DFT results

Calculations on the (001) surface of rock-salt BaO (space group Fm-3m) (11.0 Å film) with SCAN yield a calculated minimum direct energy gap of 2.624 eV. As measured, bulk BaO (NaCl type, Fm-3m) has a smallest direct gap of 3.98 eV (single crystal, 2 K, direct gap at X point). With MACE-MPA-0 (machine-learned potential), we obtain for Ta2Ga3Ag3 (space group P-4m2, #115) a formation enthalpy of 0.26 eV per atom. Calculations on Li3Zn2SbO6 (space group C2/m, #12) with LDA yield a calculated minimum direct energy gap of 2.923 eV. With PBEsol, we obtain for a neutral C interstitial in β-tin Si (space group I41/amd) (32-atom cell, from the pure elements) an energy of formation of 2.05 eV. Calculations on MnCuZn2(110) (space group P4/mmm, #123) (film thickness 5.8 Å) with SevenNet-l3i5 (machine-learned potential) yield a surface energy per unit area of 1.20 J m⁻². With PBEsol, we obtain for the (11-20) surface of Rb2PdC2 (space group P-3m1) (8.0 Å film) a surface energy per unit area of 0.35 J m⁻². Calculations on In substituting for Sn in Ta3Sn (space group Pm-3n) (25% In) with LDA (remark: doubtful) yield a mean density of states in a window of roughly ±0.4 eV centred on EF of 1.018 states/eV per atom. With PBE+D3(BJ), we obtain for a two-dimensional crystal of gallium(II) sulfide (space group R-3m, #166) (2-layer stack) an electron affinity of 3.83 eV. With LDA, we obtain for a two-dimensional crystal of TiSnSe4 (space group P2/m, #10) (2-layer stack) a mean density of states in a window of roughly ±0.2 eV centred on EF of 0.231 states/eV per atom. With PBE, we obtain for the (10-10) surface of HfTiC2 (space group R-3m) (3.7 Å film) an electron affinity of 3.41 eV. Calculations on FeB-type lanthanum monosilicide(010) (film thickness 6.0 Å) with r2SCAN yield a mean density of states in a window of roughly ±0.2 eV centred on EF of 1.001 states/eV per atom. Calculations on In2Al3P4As (space group Imm2, #44) with PBEsol yield a directional harmonic mean hole mass ⟨1/mh*⟩⁻¹ of 0.384 m_0, a polycrystalline shear modulus in the Voigt-Reuss-Hill approximation of 38.60 GPa and a polycrystalline Young's modulus (Hill) of 98.95 GPa.